Computed values

When an O-vacancy center plus extra Cl in the near-interface region of the Si₄O₅N₂/Si(001) structure (0.3 Å into the a-Si₄O₅N₂ from interface 1) is calculated with HSE06 (remark: one site in one model; its depth differs with its charge; not checked against measurements), the ΔE_pass (molecular Cl₂ reference, E_F at Si midgap, negative if exothermic) is -0.57 eV and the energy of passivation by HCl with elimination of 1/2 H₂ (E_F midway between the Si VBM and CBM, negative if exothermic) is 0.41 eV.